DFT results

PBEsol gives the (11-20) surface of Nb3PdS6 [R-3] (8.7 Å film) a workfunction of 5.35 eV.

HSE06 gives the (010) surface plane of SrYAgSe3 [P21/m, no. 11] (8.2 Å thin film) an electron affinity χ of 3.08 eV.